| Formula | Symmetry | System | Method | Longitudinal elastic stiffness given to AMSET [GPa] |
|---|---|---|---|---|
| Rh<sub>5</sub>TlS<sub>8</sub> | P-1 | temperature: 600, bands: hse06, carriers: holes, doping: 19 | strained cells' stresses (r2SCAN) | 119 |
| SnSe<sub>2</sub> | Fd-3m | temperature: 900, bands: hse06, carriers: holes, doping: 19 | strained cells' stresses (r2SCAN) | 68 |
| Ag2BeGeTe4 | I-4 | temperature: 900, bands: hse06, carriers: holes, doping: 19 | strained cells' stresses (r2SCAN) | 74 |
| CO<sub>2</sub> | P4<sub>2</sub>/mnm | temperature: 300, bands: hse06, carriers: electrons, doping: 19 | strained cells' stresses (r2SCAN) | 12 |
| Sb2Se2S | Pnma | temperature: 900, bands: hse06, carriers: electrons, doping: 19 | strained cells' stresses (r2SCAN+rVV10) | 43 |
| Ba3BiN | R-3m | temperature: 600, bands: hse06, carriers: holes, doping: 19 | strained cells' stresses (r2SCAN+rVV10) | 56 |
| AgCuAsP<sub>3</sub> | P2<sub>1</sub> | temperature: 600, bands: hse06, carriers: holes, doping: 19 | strained cells' stresses (r2SCAN+rVV10) | 129 |
| AgYTe<sub>2</sub> | P3m1 | temperature: 900, bands: hse06, carriers: holes, doping: 19 | strained cells' stresses (r2SCAN) | 65 |
| ZnSb<sub>2</sub> | P2<sub>1</sub>/c | temperature: 600, bands: hse06, carriers: holes, doping: 19 | strained cells' stresses (r2SCAN) | 77 |
| ordered Mg<sub>0.5</sub>Zn<sub>0.5</sub>Sb<sub>2</sub> | Pc | temperature: 900, bands: hse06, carriers: holes, doping: 19 | strained cells' stresses (r2SCAN) | 63 |
| PdAg<sub>2</sub>O<sub>3</sub> | Cm | temperature: 900, bands: hse06, carriers: electrons, doping: 19 | strained cells' stresses (r2SCAN) | 155 |
| HfCuTlS<sub>3</sub> | Cmcm | temperature: 900, bands: hse06, carriers: electrons, doping: 19 | strained cells' stresses (r2SCAN) | 87 |
| TaCu<sub>3</sub>Te<sub>2</sub>Se<sub>2</sub> | Cmm2 | temperature: 900, bands: hse06, carriers: electrons, doping: 19 | strained cells' stresses (r2SCAN) | 68 |
| AlHg<sub>2</sub>CuTe<sub>4</sub> | Pmn2<sub>1</sub> | temperature: 300, bands: hse06, carriers: electrons, doping: 19 | strained cells' stresses (r2SCAN) | 71 |
| GaAuCd<sub>2</sub>Te<sub>4</sub> | I-42m | temperature: 300, bands: hse06, carriers: electrons, doping: 19 | strained cells' stresses (r2SCAN+rVV10) | 71 |
| GaAsSe<sub>4</sub> | I-4 | temperature: 900, bands: hse06, carriers: electrons, doping: 19 | strained cells' stresses (r2SCAN+rVV10) | 42 |